DFT results

Compound  Symmetry  Case  Theory  Remark  Result
rhombohedral Sn<sub>4</sub>Ge<sub>3</sub>PbSi<sub>2</sub>  R3m, no. 160  -  PBEsol+SOC  doubtful: it includes the strain energy of another functional's geometry  mixing energy relative to Sn<sub>4</sub>Ge<sub>3</sub>Si<sub>3</sub> and Sn<sub>4</sub>Ge<sub>3</sub>Pb<sub>3</sub> in the R3m structure 39.10 meV/atom
triclinic Zn<sub>3</sub>HgW<sub>2</sub>O<sub>8</sub>  P1, no. 1  +2.4% uniaxial strain parallel to [001]  LC-ωPBE  -  calculated direct gap E<sub>g</sub>,dir 6.606 eV